Simulation summary

1. a Si dangling bond (backed by three O) near the interface of SiO2 on Si(110), 4.3 Å into the amorphous SiO2 from interface 2, total charge 0, reaction: Si• + HCl → Si-Cl + H: hybrid DFT (HSE06) (remark: one path at one site in one model; the path dips below its end; not checked against measurements) energy of the reaction-path end point relative to the neutral dangling bond and HCl at infinite separation 0.02 eV